Simulation summary

crystal & space group & system & method & result & experiment \\
\hline
YCoB$_2$O$_6$ & P$\bar{3}$1c, trigonal & - & r2SCAN+U & ΔE$_f$ -2.6 eV atom⁻¹ & - \\
TaCN$_3$ & Pm, monoclinic & - & r2SCAN+rVV10 & mean atomic volume 13 Å3/atom & - \\
Co$_2$Fe$_2$B & P2$_1$/m, monoclinic & - & DFT (r2SCAN) & D$_{calc}$ 7.97 g/cc; energy relative to competing phases 30 meV/atom; cohesive energy 5.21 eV atom⁻¹; DOS at the Fermi level 0.36 per eV per atom & - \\
Ta$_2$ZnO$_5$ & P2$_1$/c, monoclinic & - & DFT (r2SCAN) & magnetic moment 0.0 μ_B/atom & - \\
CuFeC & P$\bar{1}$, triclinic & - & DFT (r2SCAN) & ΔE$_f$ 0.1 eV atom⁻¹ & - \\
Ru$_{18}$Fe$_2$Ti$_9$B$_8$ & P4/mbm, tetragonal & - & DFT (r2SCAN) & magnetic moment 0.0 μ_B/atom & Ru18Fe2Ti9B8 (phase not stated): saturation moment per atom 0.0324 μB (5 K, at 7 T) \\
Fe$_4$Re & Fmmm, orthorhombic & - & DFT (r2SCAN) & mean atomic volume 13 Å3/atom & - \\
GaCr$_3$C & Pm$\bar{3}$m, cubic & - & DFT (r2SCAN) & G 126 GPa; modulus of elasticity in tension 292 GPa & - \\
BiNbO4 & P3 & - & DFT (r2SCAN) & D$_{calc}$ 4.83 g/cc; cohesive energy 5.50 eV atom⁻¹ & BiNbO4 (phase not stated): density 7.297 g/cm³ (from XRD lattice parameters) \\
Mn$_3$SiC & Cmcm, orthorhombic & - & DFT (r2SCAN) & D$_{calc}$ 6.24 g/cc; energy relative to competing phases -1 meV/atom; cohesive energy 4.63 eV atom⁻¹; DOS at the Fermi level 0.35 per eV per atom & - \\
CoNi2P & P4/nmm & - & r2SCAN+rVV10 & magnetic moment 0.0 μ_B/atom & - \\
Cu$_5$Co$_3$ & P4/mmm, tetragonal & double counting: fixed, bands: pbesol, kelvin: 600 & PBEsol+DMFT at 600 K with a fixed double counting, paramagnetic & PM-state E$_{gap}$ (DMFT) 0.0 eV; DMFT mass enhancement 1/Z 2.15; DMFT Sommerfeld coefficient per mole of formula units 46.4 mJ/(mol K²); largest PM-state long-lived site magnetic moment along one axis calculated with DMFT 0.86 μB; largest unscreened (instantaneous) local moment along one axis within DMFT 1.62 μB & - \\
ScRh3O6 & P21/c & - & DFT (r2SCAN) & D$_{calc}$ 6.88 g/cc; energy relative to competing phases 25 meV/atom; cohesive energy 5.35 eV atom⁻¹ & - \\
NiBiO$_2$F & Cc, monoclinic & - & DFT (r2SCAN) & maximum local moment m$_{max}$ 1.59 μB; spontaneous magnetization 0.00 T; ferromagnetic stabilization energy relative to the lowest competing magnetic order -82 meV per magnetic atom & - \\
CuMoS2 & F-43m & - & r2SCAN+rVV10 & magnetic moment 0.0 μ_B/atom & - \\
Ca2ZnZrS5 & Pnma & no spin & DFT (r2SCAN) & mean atomic volume 21 Å3/atom & - \\